Simulation summary

Calculations on Zr substituting for Y (ZrY) in tetragonal yttrium scandium selenide (Y4ScSe4) (I4/m, No. 87) (substitution level 1/16) with PET-MAD-S 1.6 (machine-learned potential) yield a substitution energy E_sub of 1.2 eV. With LDA, we obtain for In substituting for Pd (13-fold site) in Zr3Pd2Zn (P4mm) (1 in 8) (remark: doubtful: it includes the strain energy of another functional's geometry) a substitution energy E_sub of 1.5 eV. Calculations on W substituting for Mo (site 2 of 2) in K2Mo3As3 (P-6m2) (1 in 12) with r2SCAN yield a substitution energy E_sub of 0.4 eV. With r2SCAN+D3(BJ), we obtain for P substituting for S (PS) in tetragonal Ag2MgGeS4 (I-4, No. 82) (substitution level 1/16) (remark: doubtful: it includes the strain energy of another functional's geometry) a substitution energy E_sub of 2.1 eV. With r2SCAN, we obtain for Cr substituting for Si (CrSi) (site 2 of 2) in monoclinic Y2Si2O7 (P21/m, No. 11) (substitution level 1/8) a substitution energy E_sub of 3.4 eV. Calculations on S substituting for F (SF) in monoclinic RbCl2F (Cm, No. 8) (substitution level 1/9) with r2SCAN yield a substitution energy E_sub of 3.2 eV. Calculations on N substituting for O (next to 2 Nb and 1 V) in VNbO4 (P2/c) (1 in 16) with PBEsol yield a substitution energy E_sub of 3.0 eV. With HSE06, we obtain for C substituting for N in RaHN (I4mm) (1 in 8) a substitution energy E_sub of 3.6 eV. Calculations on Zn substituting for Ga in AgGa2AsSe2 (I-4m2) (1 in 10) with PBEsol yield a substitution energy E_sub of 0.4 eV. Calculations on Ga substituting for Sn (GaSn) (next to 4 Ge) in monoclinic Si3Ge2Sn (Cm, No. 8) (substitution level 1/6) with PET-OMAD-S (machine-learned potential) yield a substitution energy E_sub of -0.3 eV. Calculations on Pd substituting for Ag (PdAg) in monoclinic intermetallic SrAgZn2In (C2, No. 5) (substitution level 1/5) with PBEsol yield a substitution energy E_sub of -0.7 eV. With HSE06, we obtain for N substituting for C (site 2 of 4) in NbTi5C6 (P2/m) (1 in 24) a substitution energy E_sub of -1.9 eV. With PBEsol, we obtain for In substituting for Zn in SrCaZnPAs (Cmc21) (1 in 6) a substitution energy E_sub of 1.1 eV. With r2SCAN, we obtain for Fe substituting for Ta (FeTa) in double perovskite TaAlSr2O6 (substitution level 1/4) a substitution energy E_sub of 7.6 eV. With r2SCAN, we obtain for Ag substituting for Cu (AgCu) in stannite CdCu2GeTe4 (substitution level 1/8) a substitution energy E_sub of 0.1 eV. With PBEsol, we obtain for Sb substituting for Sn (SbSn) in cubic intermetallic Au4Sn3 (I-43d, No. 220) (substitution level 1/12) a substitution energy E_sub of 0.4 eV. With PBEsol, we obtain for Hg substituting for Al (HgAl) (site 1 of 2) in D022 Al3Ti (substitution level 1/27) a substitution energy E_sub of 1.1 eV. Calculations on Si substituting for Ge (SiGe) (site 3 of 3) in orthorhombic zirconium cobalt germanide (ZrCo6Ge6) (Immm, No. 71) (substitution level 1/12) with HSE06 (remark: doubtful: it includes the strain energy of another functional's geometry) yield a substitution energy E_sub of -0.6 eV. Calculations on Sn substituting for Si (SnSi) in tetragonal yttrium gold silicide (YAu2Si2) (I4/mmm, No. 139) (substitution level 1/10) with LAK (remark: doubtful: it includes the strain energy of another functional's geometry) yield a substitution energy E_sub of 0.7 eV. Calculations on Ta substituting for Ti in B11 TiAg (P4/nmm) (1 in 16) with rev-vdW-DF2 (remark: doubtful: it includes the strain energy of another functional's geometry) yield a substitution energy E_sub of 0.5 eV. With r2SCAN, we obtain for Ru substituting for Ir (RuIr) in tetragonal intermetallic TaIr2Cu (I4/mmm, No. 139) (substitution level 1/16) a substitution energy E_sub of 0.9 eV. Calculations on Pb substituting for Nb (PbNb) in beta-Nb2C (substitution level 1/18) with MACE-MPA-0 (machine-learned potential) yield a substitution energy E_sub of 3.4 eV. Calculations on Pd substituting for Cu (PdCu) in tetragonal intermetallic CoNi2Cu (P4/mmm, No. 123) (substitution level 1/8) with SevenNet-0 (machine-learned potential) yield a substitution energy E_sub of -0.3 eV. Calculations on Ta substituting for Nb (TaNb) in tetragonal niobium iron phosphide (Nb4FeP) (P4/mcc, No. 124) (substitution level 1/16) with PBEsol yield a substitution energy E_sub of 0.0 eV. Calculations on Pt substituting for Si (PtSi) in chalcopyrite ZnSiP2 (substitution level 1/10) with LDA (remark: doubtful: it includes the strain energy of another functional's geometry) yield a substitution energy E_sub of 1.5 eV. With r2SCAN+rVV10, we obtain for As substituting for C (AsC) in triclinic H3Sn2PCO3Cl2 (P-1, No. 2) (substitution level 1/4) a substitution energy E_sub of 3.5 eV. Calculations on P substituting for Te (next to 2 Cd and 2 Zn) in CdZn2SeTe2 (Cm) (1 in 12) with r2SCAN+D4+SOC (remark: doubtful: it includes the strain energy of another functional's geometry) yield a substitution energy E_sub of 1.2 eV. Calculations on Sb substituting for Pb (SbPb) (site 1 of 2) in tetragonal lead tin sulfide (Pb7SnS8) (I4/mmm, No. 139) (substitution level 1/14) with HSE06 (remark: doubtful: it includes the strain energy of another functional's geometry) yield a substitution energy E_sub of 1.5 eV. Calculations on S substituting for Br (site 3 of 4) in Sc7CBr12 (R3) (1 in 24) with PET-OMat-S (machine-learned potential) yield a substitution energy E_sub of 0.3 eV. With BEEF-vdW, we obtain for In substituting for Pd (InPd) in tetragonal strontium palladium zinc germanide (SrPdZnGe2) (I-4m2, No. 119) (substitution level 1/5) (remark: doubtful: it includes the strain energy of another functional's geometry) a substitution energy E_sub of 1.2 eV. With HSE06, we obtain for As substituting for P (AsP) in trigonal PNO (P32, No. 145) (substitution level 1/18) (remark: doubtful: two programs disagree under PBEsol) a substitution energy E_sub of 3.4 eV. With HSE06, we obtain for Ge substituting for Sb (GeSb) in cubic yttrium copper antimonide (Y3Cu3Sb4) (I-43d, No. 220) (substitution level 1/16) a substitution energy E_sub of 1.1 eV.